Simulation summary

According to RPBE//r²SCAN+rVV10, the reaction H2O(g) → O(surface) + H2(g) on clean Ir(111) surface after uptake of 5.2 O atoms/nm² (0.76 nm² slab cell) (remark: r2SCAN+rVV10 missed its lab check) has a mean reaction energy (from zero up to this coverage) of 1.02 eV.

At the rev-vdW-DF2//r²SCAN+rVV10 level, the reaction S(g) → S(surface) on initially bare TiN(100), after adsorbing 11.2 S per nm² (0.71 nm² cell) (remark: not checked against measurements; a rebuilt layer, which a real surface needn't reach) shows a mean reaction energy (from zero up to this coverage) of -3.53 eV.

At the rev-vdW-DF2//r²SCAN+rVV10 level, the reaction 1/2 F2(g) → F(surface) on initially bare Cu(100), after adsorbing 15.8 F per nm² (1.01 nm² cell) (remark: r2SCAN+rVV10 missed its lab check; a rebuilt layer, which a real surface needn't reach) shows a mean reaction energy (from zero up to this coverage) of -2.62 eV and a mean reaction energy (from 11.8 per nm² up to this coverage) of -2.25 eV.

According to r²SCAN+rVV10, the reaction O(surface) + 2 HF(g) → 2 F(surface) + H2O(g) on (0001) surface of α-quartz SiO$_2$ at 9.7 F nm⁻², after substitution of 2.8 O nm⁻² by 2 F apiece (1.44 nm² slab cell) (remark: not checked against measurements) has a mean reaction energy (from zero up to this coverage) of -0.83 eV and a mean reaction energy (from 2.1 per nm² up to this coverage) of -0.87 eV.

According to rev-vdW-DF2//r²SCAN+rVV10, the reaction 1/2 Br2(g) → Br(surface) on Br/Si(111), coverage 1.3 Br nm⁻², adsorbed on the clean 2×2 adatom/rest-atom reconstruction (1.53 nm² slab cell) (remark: r2SCAN+rVV10 missed its lab check on metals) has a mean reaction energy (from zero up to this coverage) of -2.18 eV.

At the RPBE//r²SCAN+rVV10 level, the reaction OH(surface) + HBr(g) → Br(surface) + H2O(g) on restructured, hydroxylated tetragonal-phase SrTiO$_3$(001) slab, SrO-terminated, with OH bridging pairs of Sr and lattice OH, 0.8 OH per square nanometre swapped for Br (1.21 nm² slab cell) (remark: not checked against measurements) shows a mean reaction energy (from zero up to this coverage) of -1.17 eV.

According to r²SCAN+rVV10, the reaction HF(g) → HF(surface, split or whole) on hydroxylated monoclinic ZrO2(001), with 7.5 bridging OH per nm², after adsorbing 7.5 HF per nm² (1.07 nm² cell) (remark: not checked against measurements; a rebuilt layer, which a real surface needn't reach) has a mean reaction energy (from zero up to this coverage) of -1.52 eV and a mean reaction energy (from 5.6 per nm² up to this coverage) of -1.39 eV.

At the HSE06//r²SCAN+rVV10 level, the reaction S(g) → S(surface) on initially clean, unterminated 4H-SiC(11$\bar{2}$0) after adsorbing 3.7 nm⁻² of S (1.07 nm² slab cell) (remark: r2SCAN+rVV10 missed its lab check on metals) shows a mean reaction energy (from zero up to this coverage) of -4.54 eV.

According to rev-vdW-DF2//r²SCAN+rVV10, the reaction HF(g) → HF(surface, split or whole) on AlN(0001) surface precovered with 3/4 ML NH$_2$ and 1/4 ML NH$_3$ atop Al, with 4.0 HF per nm² then adsorbed (1.00 nm² slab cell) (remark: not checked against measurements; the polar slab has an unscreened field) has a mean reaction energy (from 2.0 per nm² up to this coverage) of -1.65 eV.

At the rev-vdW-DF2//r²SCAN+rVV10 level, the reaction H2S(g) → S(surface) + H2(g) on (111) surface of CoSi$_2$, terminated by a Si-Co-Si trilayer and initially bare, after adsorbing 3.6 S per square nanometre (1.10 nm² slab cell) (remark: not checked against measurements; a rebuilt layer, which a real surface needn't reach) shows a mean reaction energy (from zero up to this coverage) of -1.17 eV.

At the rev-vdW-DF2//r²SCAN+rVV10 level, the reaction Cl(g) → Cl(surface) on Cl adsorbed on clean Ge(100)-p(2×2) with tilted dimers, 7.8 atoms/nm² (1.28 nm² slab cell) (remark: r2SCAN+rVV10 missed its lab check on metals; a rebuilt layer, which a real surface needn't reach) shows a mean reaction energy (from zero up to this coverage) of -3.18 eV.

At the rev-vdW-DF2//r²SCAN+rVV10 level, the reaction 1/2 N2(g) → N(surface) on restructured form of adsorbate-free C54-TiSi$_2$(001) after adsorbing 5.1 N per nm² (1.57 nm² slab cell) (remark: not checked against measurements; a rebuilt layer, which a real surface needn't reach) shows a mean reaction energy (from zero up to this coverage) of -1.54 eV and a mean reaction energy (from 3.8 per nm² up to this coverage) of -1.52 eV.

According to rev-vdW-DF2//r²SCAN+rVV10, the reaction HBr(g) → HBr(surface, split or whole) on initially clean amorphous HfO$_2$ after adsorption of 5.0 HBr/nm² (1.20 nm² slab cell) (remark: not checked against measurements; a rebuilt layer, which a real surface needn't reach; one patch of a glass that a learned potential made) has a mean reaction energy (from zero up to this coverage) of -1.50 eV and a mean reaction energy (from 2.5 per nm² up to this coverage) of -1.15 eV.

According to HSE06//r²SCAN+rVV10, the reaction O(g) → O(surface) on diamond(111), with one H on each top C atom, after adsorbing 18.3 O per nm² (0.88 nm² slab cell) (remark: r2SCAN+rVV10 missed its lab check on metals) has a mean reaction energy (from zero up to this coverage) of -4.08 eV.

According to rev-vdW-DF2//r²SCAN+rVV10, the reaction HBr(g) → HBr(surface, split or whole) on initially clean α-MoO$_3$(010) surface after adsorption of 10.8 HBr molecules per nm² (1.29 nm² slab cell) (remark: not checked against measurements; a rebuilt layer, which a real surface needn't reach; the slab may be too thin) has a mean reaction energy (from zero up to this coverage) of -0.43 eV and a mean reaction energy (from 7.0 per nm² up to this coverage) of -0.32 eV.

According to r²SCAN+rVV10, the reaction S(g) → S(surface) on clean Mo(211) surface after uptake of 6.2 S atoms/nm² (0.97 nm² slab cell) (remark: this method missed its lab check; r2SCAN+rVV10's magnetism here may be an artefact) has a mean reaction energy (from zero up to this coverage) of -6.13 eV.

According to RPBE//r²SCAN+rVV10, the reaction O(g) → O(surface) on clean Pd(111) surface after uptake of 1.3 O atoms/nm² (0.79 nm² slab cell) (remark: r2SCAN+rVV10 missed its lab check; its electronic state is in doubt; r2SCAN+rVV10's magnetism here may be an artefact) has a mean reaction energy (from zero up to this coverage) of -3.74 eV.

According to RPBE//r²SCAN+rVV10, the reaction 1/2 S2(g) → S(surface) on initially bare W(110), after adsorbing 3.5 S per nm² (0.85 nm² cell) (remark: r2SCAN+rVV10 missed its lab check) has a mean reaction energy (from zero up to this coverage) of -3.45 eV and a mean reaction energy (from 1.2 per nm² up to this coverage) of -3.50 eV.

According to HSE06//r²SCAN+rVV10, the reaction 1/2 H2(g) → H(surface) on wurtzite ZnO(10$\bar{1}$0) with 6.0 H/nm² adsorbed on the bare surface (1.34 nm² slab cell) (remark: not checked against measurements) has a mean reaction energy (from zero up to this coverage) of -0.34 eV.

According to rev-vdW-DF2//r²SCAN+rVV10, the reaction O(surface) + 1/2 S2(g) → S(surface) + 1/2 O2(g) on initially bare bixbyite Y$_2$O$_3$(111) after replacing 3.1 O per nm² with S (1.94 nm² slab cell) (remark: not checked against measurements) has a mean reaction energy (from zero up to this coverage) of 1.70 eV.

At the r²SCAN+rVV10 level, the reaction 1/2 O2(g) → O(surface) on clean Rh(111) surface after uptake of 1.3 O atoms/nm² (0.75 nm² slab cell) (remark: this method missed its lab check; its electronic state is in doubt; r2SCAN+rVV10's magnetism here may be an artefact) shows a mean reaction energy (from zero up to this coverage) of -2.27 eV.

According to RPBE//r²SCAN+rVV10, the reaction HF(g) → HF(surface, split or whole) on fluorinated rutile GeO2(110), with 5.6 terminal F and 5.6 bridging F per nm², after adsorbing 1.9 HF per nm² (1.07 nm² cell) (remark: not checked against measurements; sensitive to the slab's thickness) has a mean reaction energy (from zero up to this coverage) of -0.06 eV and a mean reaction energy (from 0.9 per nm² up to this coverage) of -0.11 eV.

At the RPBE//r²SCAN+rVV10 level, the reaction 1/2 Br2(g) → Br(surface) on clean Al(100) surface after uptake of 6.3 Br atoms/nm² (1.27 nm² slab cell) (remark: r2SCAN+rVV10 missed its lab check; a rebuilt layer, which a real surface needn't reach) shows a mean reaction energy (from zero up to this coverage) of -1.57 eV and a mean reaction energy (from 3.1 per nm² up to this coverage) of -1.52 eV.

At the RPBE//r²SCAN+rVV10 level, the reaction 1/2 H2(g) → H(surface) on initially bare NbN(100), after adsorbing 5.2 H per nm² (0.78 nm² cell) (remark: not checked against measurements; a rebuilt layer, which a real surface needn't reach) shows a mean reaction energy (from zero up to this coverage) of 0.08 eV and a mean reaction energy (from 2.6 per nm² up to this coverage) of -0.01 eV.

At the r²SCAN+rVV10 level, the reaction N(surface) + 1/2 O2(g) → O(surface) + 1/2 N2(g) on initially bare ZrN(100) in which 2.4 N per nm² have been substituted by O (0.84 nm² slab cell) (remark: not checked against measurements) shows a mean reaction energy (from zero up to this coverage) of -1.82 eV.

According to r²SCAN+rVV10, the reaction HF(g) → HF(surface, split or whole) on initially clean α-Al$_2$O$_3$(0001) surface after adsorption of 7.3 HF molecules per nm² (1.37 nm² slab cell) (remark: not checked against measurements; a rebuilt layer, which a real surface needn't reach) has a mean reaction energy (from 5.1 per nm² up to this coverage) of -1.99 eV.

According to RPBE//r²SCAN+rVV10, the reaction HCl(g) → HCl(surface, split or whole) on GaN(0001) surface precovered with 3/4 ML NH$_2$ and 1/4 ML NH$_3$ atop Ga, with 5.7 HCl per nm² then adsorbed (1.05 nm² slab cell) (remark: not checked against measurements; a rebuilt layer, which a real surface needn't reach; the polar slab has an unscreened field) has a mean reaction energy (from zero up to this coverage) of -1.15 eV and a mean reaction energy (from 3.8 per nm² up to this coverage) of -1.33 eV.

At the rev-vdW-DF2//r²SCAN+rVV10 level, the reaction 1/2 Br2(g) → Br(surface) on initially bare Ag(111), after adsorbing 3.5 Br per nm² (0.86 nm² cell) (remark: r2SCAN+rVV10 missed its lab check) shows a mean reaction energy (from zero up to this coverage) of -1.62 eV and a mean reaction energy (from 1.2 per nm² up to this coverage) of -1.64 eV.

At the r²SCAN+rVV10 level, the reaction 1/2 O2(g) → O(surface) on GaAs(110) surface carrying 8.9 adsorbed oxygen atoms per nm², with no adsorbates beforehand (1.35 nm² slab cell) (remark: this method missed its lab check on metals; a rebuilt layer, which a real surface needn't reach) shows a mean reaction energy (from zero up to this coverage) of -2.59 eV and a mean reaction energy (from 4.4 per nm² up to this coverage) of -2.57 eV.

According to rev-vdW-DF2//r²SCAN+rVV10, the reaction 1/2 O2(g) → O(surface) on initially bare RuAl(110), after adsorbing 16.0 O per nm² (1.00 nm² cell) (remark: r2SCAN+rVV10 missed its lab check; a rebuilt layer, which a real surface needn't reach; r2SCAN+rVV10's magnetism here may be an artefact) has a mean reaction energy (from 12.0 per nm² up to this coverage) of -4.37 eV.

At the r²SCAN+rVV10 level, the reaction 1/2 H2(g) → H(surface) on rearranged form of bare β-Si3N4(0001), after adsorbing 5.3 H per nm² (1.50 nm² cell) (remark: not checked against measurements; a rebuilt layer, which a real surface needn't reach; its edge-sharing tetrahedra may be unusually reactive) shows a mean reaction energy (from zero up to this coverage) of -1.32 eV and a mean reaction energy (from 4.0 per nm² up to this coverage) of -0.98 eV.

According to r²SCAN+rVV10, the reaction HF(g) → F(surface) + 1/2 H2(g) on F/c-TaN(100) (cubic phase) with 2.6 F atoms nm⁻² adsorbed on the originally clean surface (0.77 nm² slab cell) (remark: not checked against measurements; the starting surface has a lower form) has a mean reaction energy (from zero up to this coverage) of -2.10 eV.